Computed values

Task: estimate the GGA-PBE result for Ta substituting for Nb in delta′-NbN (P63/mmc) (1 in 18).
Answer: lattice parameter a 2.982 Å, lattice constant c 5.564 Å, ⟨dNN⟩ (dopant site, 6-fold coordination) 2.201 Å and relative variation of the volume per atom 0.028 %

Q: What does r²SCAN give for a tantalum-for-zirconium substitution in AlB2-type ZrB2 (P6/mmm) (sublattice concentration 1/8)?
A: The density of states within about 0.4 eV of the Fermi energy is 0.137 states/eV per atom.

Q: What does LDA give for a (11-20) slab of ordered Ta0.5Nb0.5C (P-6m2) (9.0 Å thick layer)?
A: The E_vac − EF is 4.20 eV.

Task: estimate the GGA-PBEsol result for a neutral nickel antisite on the lutetium site in LuReNiAl intermetallic (F-43m) (32-atom supercell).
Answer: mean outward NN displacement Δr around the defect -0.181 Å and maximum host-atom displacement Δr_max 0.282 Å

Task: estimate the r²SCAN result for Cd3ZnTe4 (Amm2).
Answer: volume per atom 33.5 Å3/atom

Q: What does PET-MAD-S 1.6 (machine-learned potential) give for the tantalum selenide TaSe4 (P4/mcc)?
A: The volume per atom is 23.0 Å3/atom.

Q: What does GGA-PBEsol give for a (110) slab of RuRhAl2 intermetallic (P4/mmm) (6.3 Å thick layer)?
A: The specific surface energy is 2.46 J/m^2.

Task: estimate the LDA (VWN) result for a (10-10) film of PdTe2 (about 10 Å thick) (remark: doubtful).
Answer: density of states within about 0.2 eV of the Fermi energy 0.286 states/eV per atom